| Formula | Symmetry | Case | Theory | Remark | Mean electron effective mass [electron masses] | experiment |
|---|---|---|---|---|---|---|
| GaInSSe | #160 | - | LDA (VWN) | - | 0.10 | - |
| In3GaS4 | P3m1 | - | PBE+D3(BJ) | - | 0.16 | - |
| Zn3CdMg2O6 | #8 | +1% (001) biaxial strain, out-of-plane dimension fixed | GGA-PBE | doubtful: the differences between the cells may be largely numerical noise or rounding | 0.20 | - |
| Sn2AlInO6 | #146 | +0.5% (0001) biaxial strain | DFT-LDA | - | 1.41 | - |
| Al2GaScN4 | #6 | - | GGA-PBE | - | 0.31 | - |
| PbLa2HfO6 | P21/c | - | DFT-LDA | - | 0.81 | - |
| Y3Si6N11 | P4bm | +3% biaxial strain in the (001) plane | GGA-PBEsol | - | 1.16 | - |
| γ-CuI | F-43m | - | PBE+U | - | 0.19 | electron mass = 0.3 m_e (from emission band temperature shift, exciton-electron collision emission) |
| Sn2HfTiO6 | Amm2 | -2.4% uniaxial strain along [001] | GGA-PBEsol | - | 0.95 | - |
| WZrO5 | #107 | pressurized to 10 GPa | DFT-LDA | doubtful | 0.40 | - |
| SrBaHf2O6 | P4/mmm | - | GGA-PBE | - | 0.48 | - |
| NaCl-type SrS | - | pressurized to 1.5 GPa | GGA-PBEsol | - | 0.39 | - |